| compound | case | theory | remark | total energy relative to AbbA BaaB stacking [meV per unit cell] | van der Waals gap (distance between facing atomic planes) [Å] |
|---|---|---|---|---|---|
| an antiparallel bilayer of GaSe-type AlSe with its upper layer shifted 5/12 of the cell's long diagonal from AbbA AccA stacking | sites lettered from the bottom, anions in capitals, AbbA BaaB is at 1/3 | r2SCAN+rVV10 | not checked against measurements | 7.01 | 3.436 |